{"compound": "hydroxylated monoclinic ZrO2(-111), with 4.5 bridging OH per nm²", "system": "ordered monolayer of the silanetriol C12H28O3Si (O-H* + R-Si(OH)3 → O-Si(OH)2R* + H2O, R = dodecyl), 2.25 molecules per nm², 1 per cell", "method": "r2SCAN+rVV10 on rev-vdW-DF2 geometries", "remark": "this kind of calculation missed its lab check; such changes were mostly too negative; the silanes aren't cross-linked; protons moved, so the layer isn't quite the equation's product; includes a rearrangement of the surface", "change in work function on coating (the step in the vacuum level, with no band bending) [eV]": -0.60}
{"compound": "uncovered (110) surface of SnO2 with the rutile structure", "system": "ordered monolayer of the thiol C11H22S (R-SH → RS* + H*, R = undec-10-enyl, H* on a surface anion), 2-molecule cell, 4.66 molecules/nm²", "method": "optB88-vdW on rev-vdW-DF2 geometries", "remark": "this kind of calculation missed its lab check; sensitive to the slab's thickness; such changes were mostly too negative; may be far off, as the layer closes the slab's gap", "change in work function on coating (the step in the vacuum level, with no band bending) [eV]": -2.37}